At the PBEsol level, monoclinic K2AuF4 in C2/m (relaxed from C2/m) shows a volume of 17.3 Å³ per atom.
According to PBE, monoclinic ordered In0.5Al1.5O3 in Cm has a volume of 11.1 Å³ per atom.